Calculated properties

With DFT (PBEsol), we obtain for the (10-11) Co5Te6 surface [No. 148] (film thickness 16.2 Å) a density of states within about 0.2 eV of the Fermi energy of 0.798 states/eV per atom.
With WC, we obtain for the (010) Sn2SiGe2 surface [No. 12] (film thickness 3.8 Å) (remark: doubtful) a density of states within about 0.2 eV of the Fermi energy of 0.581 states/eV per atom.
Calculations on CsK2Au2 [No. 36] with hybrid DFT (HSE06) yield a density of states within about 0.2 eV of the Fermi energy of 0.449 states/eV per atom.
Calculations on the (001) ScAlGe surface [No. 139] (film thickness 13.7 Å) with WC yield a density of states within about 0.2 eV of the Fermi energy of 0.473 states/eV per atom.
Calculations on BaCaZn [No. 12] with DFT (LDA) yield a density of states within about 0.2 eV of the Fermi energy of 1.115 states/eV per atom.
With DFT (r2SCAN), we obtain for the (010) FrRbO4 surface [No. 12] (film thickness 6.4 Å) a density of states within about 0.2 eV of the Fermi energy of 2.190 states/eV per atom.
With HISS, we obtain for SrIrRh2Ga4 [No. 166] a density of states within about 0.2 eV of the Fermi energy of 0.318 states/eV per atom.
With DFT (LDA), we obtain for the (100) surface of Pd3Au [I4/mmm] (3.9 Å film) a density of states within about 0.2 eV of the Fermi energy of 2.004 states/eV per atom.